Relaxed structures from a DFT study of these cases:
- cleavage on the (10-10) plane of ZrS2 (P-3m1); 1T polytype
- the (10-10) surface of ZrS2 (P-3m1); 1T polytype

They can include metastable forms, forms that only their symmetry keeps from distorting, and reference structures, such as a clean host or a free molecule. Many lattices were held, and may come from another functional. Learned potentials proposed many of the starting structures, and made any amorphous part.

A slab (10 S and 5 Zr atoms), relaxed in r2SCAN+rVV10 with the first 3 atoms held:
15
Lattice="3.6756 0 0 0 5.8574 0 0 0 27.4" pbc="T T F"
S 0 1.443 12.616
Zr 1.838 0.001 13.677
S 0 4.416 14.738
S 0 1.242 6.053
Zr 1.838 0.317 7.374
S 0 4.544 8.322
S 1.838 1.542 9.501
Zr 0 5.828 10.483
S 1.838 4.418 11.546
S 1.838 1.442 15.809
Zr 0 0.032 16.871
S 1.838 4.317 17.853
S 0 1.316 19.032
Zr 1.838 5.543 19.981
S 0 4.618 21.302

A slab (20 S and 10 Zr atoms), relaxed in r2SCAN+rVV10 with the first 6 atoms held:
30
Lattice="3.6756 0 0 0 11.7147 0 0 0 27.4" pbc="T T F"
S 0 1.442 12.616
S 0 7.299 12.616
Zr 1.838 0 13.677
Zr 1.838 5.857 13.677
S 0 4.415 14.738
S 0 10.273 14.738
S 0 1.282 6.069
S 0 7.139 6.069
Zr 1.838 0.338 7.377
Zr 1.838 6.196 7.377
S 0 4.558 8.312
S 0 10.415 8.312
S 1.838 1.549 9.512
S 1.838 7.406 9.512
Zr 0 5.827 10.481
Zr 0 11.685 10.481
S 1.838 4.417 11.545
S 1.838 10.275 11.545
S 1.838 1.44 15.81
S 1.838 7.297 15.81
Zr 0 0.03 16.873
Zr 0 5.887 16.873
S 1.838 4.308 17.843
S 1.838 10.166 17.843
S 0 1.3 19.043
S 0 7.157 19.043
Zr 1.838 5.519 19.977
Zr 1.838 11.376 19.977
S 0 4.575 21.285
S 0 10.433 21.285

A slab (20 S and 10 Zr atoms), relaxed in r2SCAN+rVV10 with the first 6 atoms held:
30
Lattice="3.6756 0 0 0 11.7147 0 0 0 27.4" pbc="T T F"
S 3.675 1.442 12.616
S 3.675 7.3 12.616
Zr 1.837 0 13.677
Zr 1.837 5.858 13.677
S 3.675 4.416 14.738
S 3.675 10.273 14.738
S 0.001 0.137 5.777
S 1.839 8.457 6.242
Zr 1.841 11.046 7.144
Zr 0.001 7.599 7.744
S 0.002 5.204 8.067
S 0 9.966 8.718
S 1.839 1.154 9.06
S 1.837 7.521 9.748
Zr 3.671 0.062 10.491
Zr 0 5.764 10.463
S 1.837 4.374 11.531
S 1.837 10.339 11.57
S 1.838 1.375 15.786
S 1.836 7.345 15.822
Zr 0.001 5.956 16.891
Zr 0.006 11.652 16.864
S 1.834 4.197 17.604
S 1.837 10.567 18.3
S 0 1.752 18.636
S 3.671 6.515 19.285
Zr 0.006 4.117 19.607
Zr 1.836 0.677 20.216
S 1.84 3.264 21.112
S 3.675 11.594 21.587

A slab (20 S and 10 Zr atoms), relaxed in r2SCAN+rVV10 with the first 8 atoms held:
30
Lattice="3.6756 0 0 0 11.7147 0 0 0 28.4" pbc="T T F"
Zr 1.837 0 12.616
Zr 1.837 5.857 12.616
S 3.674 4.415 13.677
S 3.674 10.272 13.677
S 1.837 1.442 14.738
S 1.837 7.299 14.738
Zr 3.674 0 15.799
Zr 3.674 5.857 15.799
S 3.674 2.877 5.238
Zr 1.837 2.783 6.821
S 1.837 0.236 7.484
S 1.837 5.374 7.705
S 3.674 2.677 8.707
Zr 3.674 0.229 9.313
Zr 3.674 5.131 9.471
S 1.837 10.45 10.366
S 1.837 4.073 10.901
S 3.674 7.029 11.192
S 3.674 1.415 11.603
S 1.837 4.442 16.812
S 1.837 10.543 17.223
S 3.674 1.784 17.513
S 3.674 7.122 18.049
Zr 1.837 0.726 18.944
Zr 1.837 5.628 19.102
S 1.837 3.18 19.708
S 3.674 0.483 20.71
S 3.674 5.62 20.931
Zr 3.674 3.074 21.594
S 1.837 2.98 23.177
